{"formula": "a-InGaZnO (In:Ga:Zn = 3:1:2)", "case": "O atom (bonded to 1 In, 1 Ga and 1 Zn; 2.72 Å from the defect) at an O vacancy holding one H (charge -1; as H on metal; the missing O was bonded to 3 In and 1 Zn; nearest metals In at 1.7 Å, In at 2.1 Å, In at 2.5 Å, In at 2.7 Å and Zn at 3.7 Å)", "xc": "LAK on r²SCAN geometries", "remark": "such values missed their lab check; a learned potential made the glass; it may ionize in a larger cell; metals trap two of the electrons, and in HSE06 such forms are almost never as stable as charge +1", "quadrupole coupling C_Q of ¹⁷O [MHz]": 5.17}
{"formula": "reaction [Ge(OH)₅]⁻ + C₃H₄O₄ ⇌ [Ge(C₃H₂O₄)(OH)₃(H₂O)]⁻ + H₂O in aqueous solution", "case": "ligand, in any protonation state: malonate", "xc": "DLPNO-CCSD(T)/CBS//B3LYP-D4 plus ωB97M-V/SMD solvation with no outer waters", "remark": "not checked against measurements, and ωB97M-V/SMD's mean absolute error on binding constants is 8.1 log units", "log10 of the equilibrium constant at 25 °C": 3.9}
{"formula": "HfO₂ (polar orthorhombic Pca2₁) doped with Be on 3.12% of the cation sublattice and charge-balanced by vacancies on 1.56% of O sites", "case": "one Hf₃₁BeO₆₃ quasi-random supercell as a single-domain (111) film, equibiaxial strain of +2%, Voigt axes set with 1 on the long axis and 3 on the polarization vector counted from the fluorite structure", "xc": "r²SCAN+rVV10", "remark": "not checked against measurements", "elastic constant C11 [GPa]": 297, "elastic constant C22 [GPa]": 374, "elastic constant C33 [GPa]": 370, "elastic constant C23 [GPa]": 110, "elastic constant C13 [GPa]": 79, "elastic constant C12 [GPa]": 106}
{"formula": "gas-phase reaction AuCl(thf) → AuCl + THF", "case": "thf: tetrahydrofuran", "xc": "ωB97M(2)//PBE0-D3(BJ)", "remark": "this method missed its lab check", "bond dissociation enthalpy at 298 K [kJ/mol]": 145.0}
{"formula": "amorphous Al2O3 on amorphous InGa3Zn2O8", "case": "O atom (bonded to 2 Ga at 1.84 to 1.88 Å and 1 Zn at 1.98 Å; 3.9 Å into the amorphous InGa3Zn2O8 from the interface) in a stack", "xc": "PBEsol ΔSCF on HSE06 geometries", "remark": "atoms' shifts narrowly missed their lab check; one small model of the interface", "core-level O 1s binding-energy shift (relative to the mean line inside the amorphous InGa3Zn2O8) [eV]": 0.03, "initial-state part of the O 1s shift (relative to the mean line inside the amorphous InGa3Zn2O8) [eV]": -0.13, "final-state (screening) part of the O 1s shift (relative to the mean line inside the amorphous InGa3Zn2O8) [eV]": 0.16}
{"formula": "α-quartz silica", "case": "F on the O site paired with As on the Si site, charge +1, spin 1/2, about C1 symmetry, nucleus: O with 1 Si at 1.66 Å and 1 As at 1.69 Å, 1.69 Å from the atom with the most spin", "xc": "HSE06 hybrid DFT", "remark": "this charge is never the stable one", "principal ¹⁷O hyperfine value (smallest in size) [MHz]": -18.9, "principal ¹⁷O hyperfine value (middle in size) [MHz]": -19.6, "principal ¹⁷O hyperfine value (largest in size) [MHz]": -97.7, "core-polarization part of the isotropic ¹⁷O hyperfine coupling [MHz]": 20.3}
{"formula": "clean Ge(001)-2×1", "case": "reaction Ga(CH3)3(g) → Ga(CH3)2* + CH3* (dissociative adsorption; the two halves go to the two atoms of one dimer) at whichever two nearby dimer atoms give the lowest path (bare Ge and bare Ge), 2.56 nm² cell", "xc": "r²SCAN+rVV10", "length of the new Ga-Ge bond in the product [Å]": 2.41, "length of the new C-Ge bond in the product [Å]": 1.97}
{"formula": "otherwise clean GaN(10-10)", "case": "reaction NH2* → NH* + H* (decomposition of an adsorbed fragment; the group's H moves to a surface N atom that is three or more bonds from its site, and its N atom bonds to a surface Ga atom that is two bonds from its site) at two bonded surface atoms (Ga-NH2 and N-H), 1.32 nm² cell", "xc": "transition-state theory on rev-vdW-DF2//r²SCAN+rVV10", "remark": "r2SCAN+rVV10 missed its lab check on barriers", "log10 of the rate constant of crossing the barrier in s⁻¹ (from an intermediate, 700 °C)": 6.0, "log10 of the rate constant of crossing the barrier in s⁻¹ (from an intermediate, 900 °C)": 7.1, "log10 of the rate constant of crossing the barrier in s⁻¹ (from an intermediate, 1100 °C)": 8.0}
{"formula": "a-InGaZnO (In:Ga:Zn = 2:1:1)", "case": "O atom (neighbours Zn at 1.99 Å (which has 4 O), Ga at 2.03 Å (5 O), In at 2.13 Å (5 O), In at 2.15 Å (5 O)), quenched, defect-free, sample ID 1, 1 eV broadening applied, energy calibrant: measured ZnO peak", "xc": "LAK with a full core hole on r²SCAN geometries", "remark": "such values missed their lab check; a learned potential made the glass", "onset of the O K-edge absorption (where the cross-section reaches 0.25 Mb) [eV]": 532.08, "centroid of the O K-edge absorption (over 528 to 548 eV) [eV]": 538.44, "peak energy of the O K-edge absorption (1st of 4 peaks) [eV]": 534.6, "peak energy of the O K-edge absorption (2nd of 4 peaks) [eV]": 539.0, "peak energy of the O K-edge absorption (3rd of 4 peaks) [eV]": 541.5, "peak energy of the O K-edge absorption (4th of 4 peaks) [eV]": 546.8}
{"formula": "SrTiO₃ with an amorphous structure", "case": "reaction Sr-O + H2O → Sr-OH + H-O of one molecule with one Sr-O bond, at one 2.41 Å bond picked for a low product, with the attacked Sr bonded to 7 O, and the leaving O to 1 Ti and 3 Sr at angles of 98°, 112° and 116° to the bond, in the product", "xc": "r²SCAN+rVV10", "remark": "a learned potential made the glass; other bonds change too; the attacked bond doesn't fully break", "Bader charge of the attacked Sr [e]": 1.65, "Bader charge of the leaving O [e]": -1.35, "Bader charge of the molecule's O [e]": -1.41, "Bader charge of the transferred H [e]": 0.58}
{"formula": "gas-phase dissociative ionization e⁻ + WCl5(NHMe) → WCl5 + NHMe⁺ (rearranged) + 2 e⁻", "xc": "ωB97M-V//ωB97X-D3(BJ)", "remark": "not checked against measurements; far from the other functionals", "thermochemical threshold energy at 0 K [eV]": 7.98}
{"formula": "a Si dangling bond (backed by three Si) near the interface of SiO2 on Si0.75Ge0.25(001) strained to Si", "case": "0.8 Å into the Si0.75Ge0.25 from interface 2, total charge -1, reaction: Si-H + H in a bond of the channel → bare Si + H2", "xc": "r2SCAN meta-GGA", "remark": "one path at one site in one model; the bonds that change differ from those named; the reactants have a lower arrangement; the products have a lower arrangement; the same calculation in HSE06 missed its lab check", "reaction energy (final less initial state) [eV]": 0.37}
{"formula": "the gas-phase silylation RuCl2(CO)3 + SiH4 → Ru(SiH3)Cl(CO)3 + HCl", "xc": "CCSD(T)//ωB97X-D3(BJ)", "remark": "not checked against measurements; its basis overbinds saddles with such heavy atoms, so the barrier is probably too low", "activation enthalpy at 298 K (from separated reactants, singlet path) [kJ/mol]": -6.6}
{"formula": "reaction Ru(cymene)(chd)* + O* → Ru(cyclo[CH2CHCHCHCHCH])(cymene)* + OH* on Ru(0001)", "case": "chd: 1,3-cyclohexadiene, cymene: p-cymene", "xc": "harmonic transition-state theory on rev-vdW-DF2", "remark": "this method missed its lab check on barriers", "log10 of the forward rate constant in s⁻¹ (200 °C, per site at unit coverages)": -6.1, "log10 of the forward rate constant in s⁻¹ (300 °C, per site at unit coverages)": -2.8, "log10 of the forward rate constant in s⁻¹ (400 °C, per site at unit coverages)": -0.4, "log10 of the backward rate constant in s⁻¹ (300 °C, per site at unit coverages)": -19.9}
{"formula": "the (301)[010] symmetric tilt grain boundary in rutile SnO2", "xc": "r2SCAN meta-GGA", "remark": "not checked against measurements", "grain boundary energy [J/m²]": 0.371, "excess volume per area [Å]": 0.17}
{"formula": "near-interface Si dangling bond with three O neighbours in SiO₂/Si(001) (model 2)", "case": "2.6 Å into the amorphous SiO2 from interface 1, total charge 0, reaction: Si• + H2 → Si-H + H", "xc": "r²SCAN+rVV10", "remark": "one path at one site in one model; the same calculation in HSE06 missed its lab check", "energy of the transition state relative to the neutral dangling bond alone and H2 in the gas [eV]": 0.57, "reaction energy from separated reactants to separated products [eV]": 0.39}
{"formula": "lone lead adatom on suspended monolayer graphene with a carbon monovacancy", "case": "relaxed adsorption geometry", "xc": "r²SCAN+rVV10", "Bader charge of Pb [e]": 0.79, "Hirshfeld moment of Pb [μB]": 0.00, "net spin moment [μB]": 0, "shortest Pb-C distance [Å]": 2.25}
{"formula": "bare W(110)", "case": "trichloro(cyclopentadienyl)hafnium adsorbed on a full inhibitor layer of (dimethylamino)trimethylsilane (bound by SiMe3(NMe2) → SiC5H14N* + ½ H2; 2.0 per nm²), less one molecule per cell,, 1.48 nm² cell", "xc": "transition-state theory on rev-vdW-DF2//r²SCAN+rVV10", "remark": "not checked against measurements; with estimated vibrations", "Arrhenius activation energy of molecular desorption (250 °C) [eV]": 2.71, "log10 of the rate constant of molecular desorption in s⁻¹ (150 °C)": -13.6, "log10 of the rate constant of molecular desorption in s⁻¹ (250 °C)": -7.4, "log10 of the rate constant of molecular desorption in s⁻¹ (350 °C)": -3.2}
{"formula": "a shorted capacitor of wurtzite Al0.67Sc0.33N (0001) between Ti-ended TiC(111) electrodes", "case": "8 cation planes thick, ordered alloy with zigzag chains of the rarer cation, rock-salt TiC strained to fit the film, abrupt single-domain model", "xc": "r²SCAN+rVV10", "remark": "not checked against measurements; the electrode is strained by up to 7.1%; a band edge is near the Fermi level in r2SCAN+rVV10, so carriers may spill into the film", "out-of-plane electric field in the film (negative if it opposes the polarization) [MV/cm]": -2.7}
{"formula": "a single Cu adatom on Ta(110) with Sn in a quarter of its top layer", "xc": "transition-state theory on r²SCAN+rVV10", "remark": "not checked against measurements; the added element's arrangement is assumed; the prefactor is assumed, and may be tenfold off", "rate per path of exchange with a surface atom (25 °C) [s⁻¹]": 1.2e-07, "rate per path of exchange with a surface atom (100 °C) [s⁻¹]": 0.00089, "rate per path of exchange with a surface atom (250 °C) [s⁻¹]": 22, "rate per path of exchange with a surface atom (400 °C) [s⁻¹]": 6200}
{"formula": "gaseous NbO2⁻", "case": "singlet, anion of: niobium dioxide", "xc": "ωB97X-D3(BJ)", "Nb-O distance (center to ligand) [Å]": 1.728, "O-Nb-O angle [degrees]": 108}
{"formula": "oxidation of the Si-Si bond in the silicon cluster model Si(OH)₃-SiH₃ by H₂O₂ in aqueous solution", "case": "1 further explicit water, etchant at 1 mol/L, an alternative to the lowest path found, one-step oxidation", "xc": "PBE0-D3(BJ)/SMD//B3LYP-D4", "remark": "this method missed its lab check", "Gibbs energy barrier at 25 °C (largest rise from the reactants or any minimum reached first) [kJ/mol]": 116.8}
{"formula": "Si₃N₄ on polar Al₀.₂₅Ga₀.₇₅N surfaces", "case": "Si atom (bonded to 1 H at 1.51 Å and 4 N at 1.78 to 1.89 Å; bonded to the added H; 5.3 Å into the amorphous Si3N4 from the interface at the N face (000-1) of Al0.25Ga0.75N) at interstitial H (charge -1; 4.9 Å into the amorphous Si3N4 from the interface at the metal face (0001) of Al0.25Ga0.75N) in a stack", "xc": "HSE06 ΔSCF", "remark": "atoms' shifts narrowly missed their lab check; one small model of the interface; the frozen core made Si's shifts 12% too large in test molecules", "core-level Si 2p binding-energy shift (relative to the same atom without the defect) [eV]": -1.21}
{"formula": "amorphous ternary oxide containing indium and gallium in a mole ratio of 3 to 1", "case": "In atom (bonded to 5 O; 3.94 Å from the defect) at an O vacancy (charge 0; the missing O was bonded to 3 In and 1 Ga; nearest metals Ga at 1.6 Å, In at 1.9 Å, In at 2.4 Å, In at 2.5 Å and In at 3.7 Å)", "xc": "r2SCAN meta-GGA", "remark": "not checked against measurements; a learned potential made the glass; with the core hole its sign may differ", "initial-state In 1s binding-energy shift (relative to its element's mean in the defect-free film) [eV]": -0.21, "initial-state In 1s binding-energy shift (relative to the same atom without the defect) [eV]": 0.00}
{"formula": "substrate-free HfO₂ film with a thickness of 6 cation layers, cut parallel to the (100) plane of the polar Pca21 crystal", "case": "polar c axis, coverage of 3 H₂O per 25 Å² on each face", "xc": "HSE06 on r²SCAN+rVV10 geometries", "remark": "not checked against measurements", "energy relative to the bulk monoclinic (P21/c) phase and free H2O at 0 K [meV per cation]": -15.5, "energy of the crystal that it was cut from relative to the bulk monoclinic (P21/c) phase [meV per cation]": 72.4}
{"formula": "gas-phase dissociation SiHEt → SiEt + H", "xc": "B2GP-PLYP-D3(BJ)//ωB97X-D3(BJ)", "remark": "not checked against measurements", "bond dissociation energy at 0 K [eV]": 3.08}
{"formula": "amorphous Si₃₆N₂₂C₂₈H₅₄ (SiCN:H, [H] = 39 at.%)", "case": "reaction Si-N + H2S → Si-SH + H-N of one molecule with one Si-N bond, breaking one 1.79 Å bond picked to give a low-energy product, where the target Si has 4 bonds to N and the outgoing N has 3 to Si, the breaking one meeting the others at 112° and 127°", "xc": "r²SCAN on r²SCAN+rVV10 geometries", "remark": "the same calculation in r2SCAN+rVV10 missed its lab check on reaction energies; the glass is a bond-switching model", "reaction energy (from the free gas and the empty glass, negative if favourable) [eV]": -0.96}
{"formula": "clean Cu(111)", "case": "reaction C2H5O* + H2O → EtOH + OH* at a full inhibitor layer of ethanol (bound by EtOH → C2H5O* + ½ H2; 4.7 per nm²), 1.48 nm² supercell", "xc": "RPBE//r²SCAN+rVV10", "remark": "r2SCAN+rVV10 missed its lab check on layers' densities and losses", "transition-state energy (relative to the separated reactants) [eV]": 0.26, "reaction energy (from the separated reactants to the adsorbed products) [eV]": 0.07, "reaction energy (from the separated reactants to the separated products) [eV]": -0.20, "desorption energy of the gaseous product [eV]": -0.27}
{"formula": "the reaction MoH2* + H* → MoH* + H2* on Mo(321)", "xc": "harmonic transition-state theory on RPBE//rev-vdW-DF2", "remark": "only an estimate, as no saddle converged", "log10 of the forward rate constant in s⁻¹ (200 °C, per site at unit coverages)": 2.2, "log10 of the forward rate constant in s⁻¹ (300 °C, per site at unit coverages)": 4.3, "log10 of the forward rate constant in s⁻¹ (400 °C, per site at unit coverages)": 5.9, "log10 of the backward rate constant in s⁻¹ (300 °C, per site at unit coverages)": 12.1}
{"formula": "gas-phase ion-pair formation e⁻ + GaH2(OEt) → GaH(OEt)⁺ + H⁻ + e⁻", "xc": "r²SCAN-D4//ωB97X-D3(BJ)", "remark": "not checked against measurements", "thermochemical threshold energy at 0 K [eV]": 9.56}
{"formula": "bixbyite indium oxide", "case": "interstitial O paired with Sn on the In site, charge +1, on the In site with 6 O at 2.13 to 2.23 Å, atom: Sn with 6 O at 2.02 to 2.15 Å, part of the defect", "xc": "PBEsol ΔSCF on r²SCAN geometries", "remark": "such values missed their lab check, which had only other elements", "core-level Sn 3d binding-energy shift (relative to Sn on In's site at charge +1) [eV]": -0.03}
{"formula": "AgLuSi", "sg": "#189", "case": "at the r2SCAN equilibrium geometry", "xc": "LAK + Boltzmann transport with a constant mean free path", "remark": "the same calculation in r2SCAN missed its lab check; so anisotropic that a polycrystal's value can lie far from the mean", "ordinary weak-field Hall coefficient at 295 K (negative if electron-like) (field along a) [×10⁻¹⁰ m³/C]": -40.2, "ordinary weak-field Hall coefficient at 295 K (negative if electron-like) (field along c) [×10⁻¹⁰ m³/C]": 67.1, "ordinary weak-field Hall coefficient at 295 K (negative if electron-like) (averaged over directions) [×10⁻¹⁰ m³/C]": -4.41}